Task: estimate the r2SCAN+D3(BJ) result for a neutral Al interstitial in Ag5Al in P4/mmm (24-atom cell).
Answer: density of states within about 0.4 eV of the Fermi level 0.226 states/eV per atom

Task: estimate the HSE result for Os substituting for Fe in FeGe2 in I4/mcm (1 in 8).
Answer: density of states within about 0.4 eV of the Fermi level 0.219 states/eV per atom, spin polarisation near the Fermi level 37.45 %, net spin moment of the cell 16.32 μB and largest spin moment on one atom 2.943 μB

Q: What does MS-B86bl give for Pt substituting for Pd in NbPdSi in Pnma (1 in 8)?
A: The density of states within about 0.4 eV of the Fermi level is 0.541 states/eV per atom.

Task: estimate the GGA-PBEsol result for ScNiNO in Pmmm.
Answer: density of states within about 0.4 eV of the Fermi level 0.328 states/eV per atom and largest spin moment on one atom 1.150 μB

Q: What does GGA-PBEsol give for a $\mathrm{B_{i}}^{×}$ center in Mo$_{5}$Cr$_{3}$N$_{8}$ in Pmm2 (32-atom cell)?
A: The density of states within about 0.4 eV of the Fermi level is 0.505 states/eV per atom, the spin polarisation near the Fermi level is -0.62 %, the net spin moment of the cell is 0.409 μB and the largest spin moment on one atom is 0.498 μB.

Q: What does r2SCAN+rVV10 give for a $\mathrm{Ag_{Pd}}$ center in delta-Pd$_{2}$Al$_{3}$ (5.56% Ag)?
A: The density of states within about 0.4 eV of the Fermi level is 0.221 states/eV per atom.

Task: estimate the GGA-PBEsol result for ordered Hf$_{0.125}$Zr$_{0.875}$Si in Cm.
Answer: density of states within about 0.4 eV of the Fermi level 0.306 states/eV per atom and energy of mixing from HfSi and ZrSi in the Pnma structure 0.182 meV/atom

Task: estimate the HISS result for a $\mathrm{Ta_{Ru}}^{×}$ center (next to 4 Ta and 4 Ti) in Ti$_{3}$Ta$_{2}$NbRu$_{6}$ in P$\bar{3}$m1 (36-atom cell).
Answer: density of states within about 0.4 eV of the Fermi level 0.304 states/eV per atom